SrTcO3 (Imma), neutral Sr vacancy, 30-atom cell, from the pure elements / OFR2 (remark: doubtful: it includes the strain energy of another functional's geometry) / formation energy: 4.2 eV
tetragonal Cl4 Cs2 I2 Te1 (I4/m, No. 87), neutral Cl-on-I antisite, pure-element reservoirs, 36-atom supercell / DFT-LDA (remark: doubtful: it includes the strain energy of another functional's geometry) / formation energy: -0.3 eV
orthorhombic ordered In0.5Ga0.5P0.25As0.75 (Fmm2, No. 42), neutral As-on-P antisite, pure-element reservoirs, 32-atom supercell / DFT-LDA (remark: doubtful: it includes the strain energy of another functional's geometry) / formation energy: 0.0 eV
YSc3In2N6 (P-3m1), neutral Sc-on-In antisite, 36-atom cell, from the pure elements / r²SCAN+D3(BJ)-ATM / formation energy: -4.4 eV
hexagonal In1 N2 Ti4 Zn1 (P-6m2, No. 187), neutral interstitial Ti, pure-element reservoirs, 32-atom supercell / r2SCAN meta-GGA / formation energy: 0.8 eV
tetragonal La1 Se1 Sn1 (I4/mmm, No. 139), neutral interstitial Sn, pure-element reservoirs, 30-atom supercell / r2SCAN meta-GGA (remark: doubtful) / formation energy: 0.4 eV
monoclinic ordered Hf0.75Ti0.25N (C2/m, No. 12), neutral Hf vacancy (site 3 of 4), pure-element reservoirs, 48-atom supercell / HSE06 hybrid DFT (remark: doubtful: it includes the strain energy of another functional's geometry) / formation energy: 2.1 eV
monoclinic ordered Hg0.6Zn0.4Se (Cm, No. 8), neutral Zn vacancy (site 1 of 2), pure-element reservoirs, 30-atom supercell / DFT-LDA (remark: doubtful: it includes the strain energy of another functional's geometry) / formation energy: 2.9 eV
Sc2RhIn8 (P4/mmm), neutral In vacancy (site 2 of 3), 33-atom cell, from the pure elements / r²SCAN+rVV10 / formation energy: 1.0 eV
hexagonal Nb1 Se8 Ti1 W2 (P-6m2, No. 187), neutral Nb-on-W antisite, pure-element reservoirs, 36-atom supercell / HSE06 hybrid DFT (remark: doubtful: it includes the strain energy of another functional's geometry) / formation energy: -1.1 eV
tetragonal Cd1 Sn4 Te5 (I4/mmm, No. 139), neutral Te vacancy (next to 1 Cd and 5 Sn), pure-element reservoirs, 50-atom supercell / WC (remark: doubtful: it includes the strain energy of another functional's geometry) / formation energy: 2.2 eV
GeSi4 (I41/a), neutral Ge vacancy, 40-atom cell, Si-rich / vdW-DF3-opt1 (remark: doubtful: it includes the strain energy of another functional's geometry) / formation energy: 3.7 eV
triclinic Ge1 Pt2 Si2 (P-1, No. 2), neutral Si vacancy (4-fold site), pure-element reservoirs, 30-atom supercell / GGA-PBEsol / formation energy: 2.1 eV
rhombohedral As4 Ga7 P3 (R3m, No. 160), neutral As vacancy (site 2 of 4), pure-element reservoirs, 42-atom supercell / GGA-PBEsol / formation energy: 3.1 eV
rhombohedral Au6 Sn1 Zn8 (R-3, No. 148), neutral Zn vacancy (11-fold site), pure-element reservoirs, 30-atom supercell / r2SCAN meta-GGA / formation energy: 0.9 eV
monoclinic C4 Hf5 N1 (C2/m, No. 12), neutral N-on-C antisite (site 2 of 2), pure-element reservoirs, 30-atom supercell / r2SCAN meta-GGA / formation energy: -1.7 eV